DFT results

With binary-encounter-Bethe (BEB) theory on Hartree-Fock orbitals with an ωB97M-V threshold, we obtain for gaseous SbEt2 (name: diethylantimony) (remark: not checked against measurements) a total electron-impact ionization cross section at 50 eV of 15.7 Å², a total electron-impact ionization cross section at 70 eV of 16.1 Å², a total electron-impact ionization cross section at 100 eV of 15.3 Å², a total electron-impact ionization cross section at 200 eV of 11.6 Å², a total electron-impact ionization cross section at 500 eV of 6.62 Å² and a total electron-impact ionization cross section at 1000 eV of 3.96 Å².
With transition-state theory on r2SCAN+rVV10, we obtain for H2O adsorbed on a full inhibitor layer of (dimethylamino)trimethylsilane (bound by SiMe3(NMe2) + H* → SiC3H9* + C2H7N; 3.4 per nm²) on OH-terminated amorphous TiO2 (4.1 OH nm⁻²) (supercell area 1.46 nm², p_gas = 10 Pa) (remark: this method missed its lab check on layers' densities and losses; one patch of a glass that a learned potential made) a log10 of the equilibrium fractional coverage by the intact molecule, ignoring reactions (250 °C) of -6.9.
Calculations on the reaction O-H* + HfI4 → O-HfI3* + HI at a full inhibitor layer of bis(dimethylamino)dimethylsilane (bound by SiMe2(NMe2)2 + H* → SiC4H12N* + C2H7N; 1.7 per nm²) on amorphous HfO2 with 6.7 OH per nm² (1.19 nm² cell) with r2SCAN+rVV10 (remark: not checked against measurements; an unconfirmed saddle; one patch of a glass that a learned potential made; other bonds change too) yield a transition-state energy (relative to the separated reactants) of -1.01 eV and a shift of the transition-state energy by the inhibitor (inhibited less uninhibited surface, each at its best site) of 1.13 eV.
Calculations on an O atom (bonded to 2 Si at 1.60 to 1.72 Å with an angle of 129°; 2.3 Å from the defect's centre; 1.0 Å into the amorphous SiO2 from the interface) at interstitial H (charge -1; 0.5 Å into the amorphous SiO2 from the interface) in a stack of SiO2 on (111) silicon with PBEsol ΔSCF on HSE06 geometries (remark: atoms' shifts narrowly missed their lab check; one small model of the interface) yield a core-level O 1s binding-energy shift (relative to the same atom without the defect) of -1.08 eV, an initial-state part of the O 1s shift (relative to the same atom without the defect) of -0.91 eV and a final-state (screening) part of the O 1s shift (relative to the same atom without the defect) of -0.17 eV.
With harmonic transition-state theory on r2SCAN+rVV10//rev-vdW-DF2, we obtain for AlClI2* → AlI2* + Cl* on Al/Co-terminated CoAl(110) (remark: the same calculation in rev-vdW-DF2 missed its lab check on barriers; the slab's lower magnetic state isn't used) a log10 of the reaction probability per collision from the gas (300 °C) of 0.0.
With r2SCAN + dilute-defect thermodynamics, we obtain for PtAl [#198] (Pt excess of 0.2 at.%) (remark: this method missed its lab check on diffusion in compounds) an effective activation energy at 300 °C of diffusion by the Al vacancy, formation plus migration of 1.92 eV, an effective activation energy at 300 °C of diffusion by the Pt vacancy, formation plus migration of 4.73 eV, an effective activation energy at 300 °C of diffusion by the Al antisite-vacancy pair, formation plus migration of 8.73 eV, an effective activation energy at 300 °C of diffusion by the Pt antisite-vacancy pair, formation plus migration of 1.77 eV, an effective activation energy at 300 °C of diffusion by the Al interstitial, formation plus migration of 6.02 eV and an effective activation energy at 300 °C of diffusion by the Pt interstitial, formation plus migration of 4.31 eV.
With optB88-vdW//rev-vdW-DF2, we obtain for CH3NCCH2* on Al/Sc-terminated Al3Sc(111) (remark: the same calculation in rev-vdW-DF2 missed its lab check on binding energies) a harmonic free energy of adsorption at 10 Pa (200 °C) of -1.16 eV, a harmonic free energy of adsorption at 10 Pa (300 °C) of -0.87 eV and a harmonic free energy of adsorption at 10 Pa (400 °C) of -0.58 eV.
Calculations on polar orthorhombic (Pca21) HfO2 with Co on 3.12% of the cation sites and compensating vacancies on 1.56% of the O sites (stress-free, one quasi-random Hf31CoO63 cell) with HSE06 hybrid DFT yield a mean static permittivity (at fixed strain) of 20.6, a static permittivity along the long axis a (at fixed strain) of 18.3, a static permittivity along b (at fixed strain) of 21.9 and a static permittivity along the polar axis c (at fixed strain) of 21.8.